Computed values

ordered Ge₁.₅Si₁.₅N₄ in Cc, neutral N vacancy (site 2 of 8), 28-site supercell, all Δμ = 0 relative to the elemental phases by DFT (LDA) (remark: doubtful: it includes the strain energy of another functional's geometry) -> energy of formation 5.26 eV
A15 trichromium silicide, Ga on the Si site, with 25% gallium by DFT (r2SCAN) -> density of states within about 0.4 eV of the Fermi energy 0.669 states/eV per atom